First-principles data

crystal; symmetry; case; theory; result
Ag2Se; Cmce; at the lattice parameters of Ag2Te; DFT-r2SCAN; "average nearest-neighbor distance ⟨dNN⟩ 2.863 Å; average of the 8 shortest interatomic distances from the Se site 2.922 Å"
VZrN2; R-3m; at the lattice parameters of ZrTiN2; DFT-r2SCAN; "average nearest-neighbor distance ⟨dNN⟩ 2.190 Å; average of the 6 shortest interatomic distances from the V site 2.167 Å"